Calculated properties

1. model native oxide of Mo: a-MoO₃, 4.1 OH nm⁻², reaction MoCl5 → MoCl4* + Cl* at a full inhibitor layer of butanethiol (bound by BuSH + OH* → C4H9S* + H2O; 4.1 per nm²), less one molecule per cell,, simulation cell cross-section 1.46 nm²: rev-vdW-DF2//r2SCAN+rVV10 (remark: not checked against measurements; a structure isn't fully relaxed; from a constrained structure, not a true saddle; may be too low, as electrons probably enter the slab's coarsely sampled conduction band; one patch of a glass that a learned potential made) apparent activation energy relative to the separated reactants -0.11 eV, energy barrier with respect to the adsorbed state 0.68 eV, transition-state energy difference between the inhibited and uninhibited surfaces (inhibited − uninhibited, each at its best site) 0.64 eV